First-principles data

[PBEsol] NbW3Mo6 in P21/m: elastic-constant Debye temperature T_D = 418.2 K
[PET-OMat-S (machine-learned potential)] SnAuAg2 in #63: elastic-constant Debye temperature T_D = 136.2 K